DFT results

RPBE + Boltzmann transport predicts that AgCa (Cmcm) (remark: the same calculation in r2SCAN missed its lab check) has an electron-phonon resistivity at 673 K along [100] of 31.4 μΩ cm, a b-axis phonon-limited resistivity at 673 K of 26.1 μΩ cm, a phonon-limited electrical resistivity along c at 673 K of 15.1 μΩ cm and a ρ<sub>ph</sub>,avg at 673 K (average over directions) of 22.0 μΩ cm.
r2SCAN + Boltzmann transport predicts that Cu<sub>2</sub>ScSi<sub>2</sub> (I4/mmm) (remark: this method missed its lab check) has an electron-phonon resistivity at 673 K along [100] of 23.5 μΩ cm, a phonon-limited electrical resistivity along c at 673 K of 26.0 μΩ cm and a ρ<sub>ph</sub>,avg at 673 K (average over directions) of 24.2 μΩ cm.
PBEsol + Boltzmann transport gives IrO<sub>2</sub> (iridium(IV) oxide) (P4<sub>2</sub>/mnm) (remark: the same calculation in r2SCAN missed its lab check) an electron-phonon resistivity at 673 K along [100] of 23.2 μΩ cm, a phonon-limited electrical resistivity along c at 673 K of 37.5 μΩ cm and a ρ<sub>ph</sub>,avg at 673 K (average over directions) of 26.6 μΩ cm.
r2SCAN + Boltzmann transport predicts that Ru<sub>2</sub>MgSc<sub>3</sub> (P4/mmm) (remark: this method missed its lab check) has an electron-phonon resistivity at 673 K along [100] of 31.7 μΩ cm, a phonon-limited electrical resistivity along c at 673 K of 24.3 μΩ cm and a ρ<sub>ph</sub>,avg at 673 K (average over directions) of 28.8 μΩ cm.
r2SCAN + Boltzmann transport gives WAl<sub>5</sub> (P6<sub>3</sub>22) (remark: this method missed its lab check) an electron-phonon resistivity at 673 K along [100] of 24.0 μΩ cm, a phonon-limited electrical resistivity along c at 673 K of 34.7 μΩ cm and a ρ<sub>ph</sub>,avg at 673 K (average over directions) of 26.8 μΩ cm.
r2SCAN + Boltzmann transport predicts that LaOs2Si2 (I4/mmm) (remark: this method missed its lab check) has an electron-phonon resistivity at 673 K along [100] of 65.1 μΩ cm, a phonon-limited electrical resistivity along c at 673 K of 28.0 μΩ cm and a ρ<sub>ph</sub>,avg at 673 K (average over directions) of 45.2 μΩ cm.
PBEsol + Boltzmann transport predicts that Co<sub>2</sub>YSi<sub>2</sub> (I4/mmm) (remark: the same calculation in r2SCAN missed its lab check) has an electron-phonon resistivity at 673 K along [100] of 44.8 μΩ cm, a phonon-limited electrical resistivity along c at 673 K of 23.8 μΩ cm and a ρ<sub>ph</sub>,avg at 673 K (average over directions) of 34.7 μΩ cm.
PBEsol + Boltzmann transport predicts that Ag<sub>2</sub>SrGe<sub>2</sub> (I4/mmm) (remark: the same calculation in r2SCAN missed its lab check) has an electron-phonon resistivity at 673 K along [100] of 35.2 μΩ cm, a phonon-limited electrical resistivity along c at 673 K of 18.8 μΩ cm and a ρ<sub>ph</sub>,avg at 673 K (average over directions) of 27.3 μΩ cm.
r2SCAN + SOC + Boltzmann transport gives Ru<sub>2</sub>Si (Pnma) (remark: the same calculation in r2SCAN missed its lab check; the mean free path is too short for Boltzmann transport to be reliable) an electron-phonon resistivity at 673 K along [100] of 151 μΩ cm, a b-axis phonon-limited resistivity at 673 K of 65.7 μΩ cm, a phonon-limited electrical resistivity along c at 673 K of 137 μΩ cm and a ρ<sub>ph</sub>,avg at 673 K (average over directions) of 103 μΩ cm.
r2SCAN + Boltzmann transport gives PdLa (Cmcm) (remark: this method missed its lab check) an electron-phonon resistivity at 673 K along [100] of 55.4 μΩ cm, a b-axis phonon-limited resistivity at 673 K of 70.4 μΩ cm, a phonon-limited electrical resistivity along c at 673 K of 40.8 μΩ cm and a ρ<sub>ph</sub>,avg at 673 K (average over directions) of 52.9 μΩ cm.
RPBE + Boltzmann transport gives GaCu<sub>2</sub>Sr (R-3m) (remark: the same calculation in r2SCAN missed its lab check) an electron-phonon resistivity at 673 K along [100] of 25.6 μΩ cm, a phonon-limited electrical resistivity along c at 673 K of 165 μΩ cm and a ρ<sub>ph</sub>,avg at 673 K (average over directions) of 35.6 μΩ cm.
PBEsol + Boltzmann transport gives Ca2Pd3Ge (R-3m) (remark: the same calculation in r2SCAN missed its lab check) an electron-phonon resistivity at 673 K along [100] of 41.8 μΩ cm, a phonon-limited electrical resistivity along c at 673 K of 19.1 μΩ cm and a ρ<sub>ph</sub>,avg at 673 K (average over directions) of 29.9 μΩ cm.